crystal  symmetry  system  functional  remark  result
(11-20)-oriented rhombohedral Sn3GeTe4 surface  R3m, rhombohedral  -  RPBE  relaxed again to a volume 9% larger than its try's  adsorption energy of CO by RPBE -0.01 eV
(0001)-oriented rhombohedral Cu3AsTe3Se surface  R3m, rhombohedral  -  RPBE  -  adsorption energy of CO by RPBE -0.52 eV
HfPtGe  Pnma  (210) surface, slab: large  RPBE  -  adsorption energy of CO by RPBE -1.01 eV
(110)-oriented triclinic Cu2Ti3O7 surface  P-1, triclinic  -  RPBE  -  adsorption energy of CO by RPBE -0.71 eV; adsorption energy of H2O by RPBE -0.51 eV; adsorption energy of CO less that of H2O by RPBE -0.20 eV
(001)-oriented orthorhombic Mg5Rh2Pd surface  Immm, orthorhombic  slab: large  RPBE  -  adsorption energy of CO by RPBE -0.40 eV
CuPdO2  Pmmm  (101) surface  RPBE  -  adsorption energy of CO by RPBE -0.42 eV; adsorption energy of COOH by RPBE -0.72 eV; adsorption energy of CO less that of COOH by RPBE 0.30 eV
(102)-oriented tetragonal LaPdSbO surface  P4/nmm, tetragonal  slab: large  RPBE  -  adsorption energy of CO by RPBE -0.61 eV
C49 titanium disilicide  -  -  RPBE  −0.73 eV on another face  adsorption energy of CO by RPBE -1.10 eV
Sc2HfTiIr4  P4/mmm  (104) surface  RPBE  -  adsorption energy of CO by RPBE -1.69 eV
(001)-oriented orthorhombic PdPt2Ag12Au21 surface  Pmmm, orthorhombic  -  RPBE  -  adsorption energy of CO by RPBE -0.20 eV; adsorption energy of COOH by RPBE -0.08 eV; adsorption energy of CO less that of COOH by RPBE -0.12 eV
(010)-oriented triclinic NaNi17CuIn36Sn5 surface  P1, triclinic  -  RPBE  -  adsorption energy of CO by RPBE -1.32 eV; adsorption energy of O less that of CO by RPBE 1.66 eV
(0001)-oriented rhombohedral In3Te2 surface  R-3m, rhombohedral  -  RPBE  -  adsorption energy of CO by RPBE -0.01 eV; adsorption energy of COOH by RPBE 0.53 eV; adsorption energy of CO less that of COOH by RPBE -0.54 eV
(0001)-oriented hexagonal NiSn surface  P63/mmc, hexagonal  -  RPBE  -  adsorption energy of CO by RPBE -1.91 eV
(10-1)-oriented monoclinic copper(I) vanadate surface  C2/c, monoclinic  -  RPBE  relaxed again to an a axis 9% longer than its try's  adsorption energy of CO by RPBE -1.21 eV; adsorption energy of H2O by RPBE -0.49 eV; adsorption energy of CO less that of H2O by RPBE -0.72 eV
(110)-oriented tetragonal Zr3Se surface  P42/n, tetragonal  -  RPBE  -  adsorption energy of CO by RPBE -1.96 eV
(011)-oriented orthorhombic Zr2SiAsSe2 surface  Pmmm, orthorhombic  -  RPBE  -  adsorption energy of CO by RPBE -0.68 eV
(111)-oriented tetragonal TiZnAl2 surface  P4/mmm, tetragonal  -  RPBE  -  adsorption energy of CO by RPBE -1.39 eV
InSn4Bi  C2/m  (111) surface  RPBE  -  adsorption energy of CO by RPBE 0.02 eV
(0001)-oriented trigonal copper monotelluride surface  P-3m1, trigonal  -  RPBE  -  adsorption energy of CO by RPBE -0.01 eV; adsorption energy of COOH by RPBE 0.91 eV; adsorption energy of CO less that of COOH by RPBE -0.92 eV
RuPt8  I4/mmm  (301) surface, slab: large  RPBE  -  adsorption energy of CO by RPBE -1.96 eV
(201)-oriented monoclinic La5YIr3 surface  Cm, monoclinic  -  RPBE  -  adsorption energy of CO by RPBE -1.45 eV
(001)-oriented monoclinic Ti3WAl2Si6 surface  Cm, monoclinic  -  RPBE  -  adsorption energy of CO by RPBE -1.03 eV
Mn3Co4Ge6  Cmm2  (001) surface  RPBE  -  adsorption energy of CO by RPBE -1.05 eV; adsorption energy of COOH by RPBE -0.17 eV; adsorption energy of CO less that of COOH by RPBE -0.88 eV
(11-20)-oriented Chevrel-phase ThMo6S8 surface  -  -  RPBE  -  adsorption energy of CO by RPBE -0.99 eV